{"formula": "GdVxGa1−xO3 (x = 0.125)", "sg": "Pnma", "case": "randomly mixed alloy", "xc": "r²SCAN+U", "volume per atom [Å^3/atom]": 11.3}
{"formula": "FeAl0.5Si0.5", "sg": "Pm-3m", "case": "random alloy", "xc": "r2SCAN meta-GGA", "volume per atom [Å^3/atom]": 10.8}
{"formula": "GaTeF", "sg": "Pnnm", "xc": "r²SCAN+rVV10", "volume per atom [Å^3/atom]": 22.9}
{"formula": "Zr0.875Ce0.125O2", "sg": "P21/c", "case": "random alloy", "xc": "r2SCAN meta-GGA", "volume per atom [Å^3/atom]": 12.2}
{"formula": "AgInxGa1−xTe2 (x = 0.65)", "sg": "I-42d", "case": "randomly mixed alloy", "xc": "r²SCAN+rVV10", "volume per atom [Å^3/atom]": 32.3}
{"formula": "MoSeS", "sg": "P63/mmc", "case": "randomly mixed alloy", "xc": "r²SCAN+rVV10", "volume per atom [Å^3/atom]": 19.4}
{"formula": "CaCoP", "sg": "P4/nmm", "xc": "r²SCAN+rVV10", "volume per atom [Å^3/atom]": 18.7}
{"formula": "MgZr5N6", "sg": "C2/m", "xc": "r2SCAN meta-GGA", "volume per atom [Å^3/atom]": 11.8}
{"formula": "PKU-5 (Al4B6O15)", "xc": "r2SCAN meta-GGA", "volume per atom [Å^3/atom]": 9.8}
{"formula": "V0.5Rh1.5O3", "sg": "R-3c", "case": "random alloy", "xc": "r²SCAN+U", "volume per atom [Å^3/atom]": 10.5}
{"formula": "Cu2Cd0.917Zn0.083GeSe4", "sg": "I-42m", "case": "randomly mixed alloy", "xc": "r2SCAN meta-GGA", "volume per atom [Å^3/atom]": 23.0}
{"formula": "TaVC", "sg": "P-3m1", "case": "randomly mixed alloy", "xc": "r2SCAN meta-GGA", "volume per atom [Å^3/atom]": 12.4}
{"formula": "Ag2Mn3V3O12", "sg": "C2/c", "xc": "r²SCAN+U", "volume per atom [Å^3/atom]": 12.4}
{"formula": "Ti2GeN", "sg": "P63/mmc", "xc": "r2SCAN meta-GGA", "volume per atom [Å^3/atom]": 12.7}
{"formula": "NixGe1−xO (x = 0.875)", "sg": "Fm-3m", "case": "randomly mixed alloy", "xc": "r²SCAN+U", "volume per atom [Å^3/atom]": 9.7}
{"formula": "Ca2(O2)Br2", "sg": "C2/m", "xc": "r²SCAN+rVV10", "volume per atom [Å^3/atom]": 21.4}